DFT results

Calculations on substitutional Cl on W sites at the WSi$_2$(110)/TaN(0001) interface (tetragonal WSi$_2$, Ta-terminated WC-type TaN) (interfacial solute density of one atom per 0.71 nm², 4:9 surface cells in coincidence at 0.2°, TaN side strained by 3.1% and 2.3%) with RPBE (remark: the same calculation in r2SCAN missed its lab check; an idealized interface, with no sites tried inside the TaN; the conductor would break within itself first) yield a solute-induced change in the work of separation per solute atom in the Rice-Wang model, solute on the WSi$_2$ side after fracture (negative = embrittling) of -3.50 eV.